compound	space group	system	theory	remark	result
4H-CSi	-	carbon self-interstitial complexed with a substitutional phosphorus impurity at the silicon site, 4H polytype, charge +1, Cs symmetry, local vibrational mode: the 4th highest of 4, in a phonon gap	r²SCAN	the ground state's spin is unsure	share of the mode's kinetic energy (on the defect's C) 0.17; share of the mode's kinetic energy (on a C 1.36 Å from the defect's C) 0.17; share of the mode's kinetic energy (on a Si 1.79 Å from the defect's C, the higher in share of 2 such) 0.09; share of the mode's kinetic energy (on a Si 1.79 Å from the defect's C, the lower in share of 2 such) 0.09; share of the mode's kinetic energy (on a nearby Si) 0.09; share of the mode's kinetic energy (on the defect's P) 0.09
wurtzite GaN	-	nitrogen self-interstitial, charge 0, Cs symmetry, local vibrational mode: the 4th highest of 4, in a phonon gap	r²SCAN	-	share of the mode's kinetic energy (on the defect's N) 0.32; share of the mode's kinetic energy (on a nearby Ga) 0.13; share of the mode's kinetic energy (on a Ga 1.90 Å from the defect's N) 0.07; share of the mode's kinetic energy (on a Ga 1.89 Å from the defect's N) 0.05; share of the mode's kinetic energy (on an N 1.35 Å from the defect's N) 0.04; angle of the motion from the c axis (for the defect's N) 24 degrees
diamond cubic Si	-	nitrogen at an interstitial site complexed with nitrogen at an interstitial site, charge 0, C2h symmetry, local vibrational mode: the 7th highest of 8, mostly of atoms other than the defect's N and N	r²SCAN	-	share of the mode's kinetic energy (on a Si 1.73 Å from the defect's N, the 3rd highest in share of 4 such) 0.05; share of the mode's kinetic energy (on a Si 1.73 Å from the defect's N, the 4th highest in share of 4 such) 0.05
alpha-Al2O3	R-3c	hydrogen at an interstitial site complexed with a substitutional nitrogen impurity at the oxygen site, charge +1, C1 symmetry, local vibrational mode: the highest of 2, mainly a stretch of N-H	r²SCAN	-	share of the mode's kinetic energy (on the defect's H) 0.94; share of the mode's kinetic energy (on the defect's N) 0.06; angle of the motion from the c axis (for the defect's H) 42 degrees